DFT results

GGA-PBE predicts that an isolated sheet of V<sub>2</sub>MoO<sub>8</sub> (+1% uniaxial strain along the shortest lattice vector) (remark: doubtful) has an ionization potential of 8.39 eV. mBJ predicts that BiScO3 in I4/mcm has a hole mass (harmonic mean over directions) of 0.885 m_e. PET-OMat-S (machine-learned potential) gives orthorhombic PbCaH<sub>4</sub> in Pmn2<sub>1</sub>, #31 (remark: without LO-TO splitting) a highest zone-center phonon of 1003 cm-1. LDA gives orthorhombic TiSiO<sub>4</sub> (titanium orthosilicate) in Cmmm, #65 ((010) biaxial strain, ε = +1.6%) an energy relative to the unstrained cell of 10.98 meV/atom and a mean in-plane stress, positive in tension of 12.13 GPa. GGA-PBE gives SnSSe in R3m a volume of 26.7 Å³/atom. PET-MAD-S 1.6 (machine-learned potential) predicts that InGa5Sb6 in Cm has a bulk modulus of 47 GPa. PET-MAD-S 1.6+D3(BJ) (machine-learned potential) predicts that GeSi3O8 in P2/m has a volume of 8.1 Å³/atom. LDA+SOC gives hexagonal AgInSn<sub>2</sub> in P-6m2, #187 ([11-20] axis strained uniaxially by -3%) a computed band gap of 0.00 eV. MACE-MPA-0 (machine-learned potential) gives monoclinic NbSiO<sub>4</sub> in P2, #3 (remark: doubtful: it relaxed to a cell whose proportions differ from the given one's by over 8%) a volume of 18.3 Å³/atom. r²SCAN predicts that tetragonal LuNbO<sub>4</sub> (lutetium niobate) in P-4m2, #115 has a lowest optical phonon at the zone centre (negative if imaginary) of -188.9 cm⁻¹. GGA-PBEsol predicts that Heusler MnRh<sub>2</sub>Ge has a lattice constant a of 5.994 Å, a density of 10.29 g/cm³ and a mean distance to the nearest neighbour of 2.595 Å. Experiment gives it a = 6.04 Å (L2_1 Heusler, X-ray powder diffraction). r²SCAN predicts that cubic Pb<sub>2</sub>Ge in Fm-3m, #225 has a density of states within about 0.2 eV of the Fermi level of 0.289 states/eV per atom and a mean Fermi velocity of 7.753 10⁵ m/s.